DFT results

DFT (r2SCAN) predicts that Li$_2$FeCrO$_4$ [No. 115] has a ρ$_{calc}$ of 4.37 g cm⁻³ and a cohesive energy per atom of 4.99 eV atom⁻¹.
DFT (PBE) gives Cs3K2NaSb2 [Pmc21] a ρ$_{calc}$ of 3.21 g cm⁻³, an energy relative to competing phases of 8 meV atom⁻¹ and a cohesive energy per atom of 1.70 eV atom⁻¹.
DFT (r2SCAN) predicts that LuCoSb [No. 216] has a ρ$_{calc}$ of 9.65 g cm⁻³, an energy relative to competing phases of 239 meV atom⁻¹, a cohesive energy per atom of 4.44 eV atom⁻¹ and a Fermi-level density of states of 0.94 per eV per atom.
DFT (r2SCAN) predicts that BaLaMn$_2$O$_6$ [No. 123] has a ρ$_{calc}$ of 6.75 g cm⁻³, an energy relative to competing phases of 13 meV atom⁻¹, a cohesive energy per atom of 5.75 eV atom⁻¹ and a Fermi-level density of states of 0.10 per eV per atom.
DFT (r2SCAN) gives MnPtO$_3$ [No. 44] a ρ$_{calc}$ of 9.06 g cm⁻³, an energy relative to competing phases of 306 meV atom⁻¹, a cohesive energy per atom of 4.59 eV atom⁻¹ and a Fermi-level density of states of 0.19 per eV per atom.
r²SCAN+rVV10 predicts that LuAsO$_3$ [No. 148] has a ρ$_{calc}$ of 6.42 g cm⁻³, an energy relative to competing phases of 157 meV atom⁻¹ and a cohesive energy per atom of 5.77 eV atom⁻¹.
DFT (PBE) predicts that Sr$_2$NiFe$_2$N$_3$ [No. 15] has a ρ$_{calc}$ of 5.41 g cm⁻³, an energy relative to competing phases of -44 meV atom⁻¹, a cohesive energy per atom of 4.76 eV atom⁻¹ and a Fermi-level density of states of 0.15 per eV per atom.
DFT (PBE) gives MoFe4Si3 [Im-3m] a ρ$_{calc}$ of 7.33 g cm⁻³, an energy relative to competing phases of 118 meV atom⁻¹, a cohesive energy per atom of 5.25 eV atom⁻¹ and a Fermi-level density of states of 0.60 per eV per atom.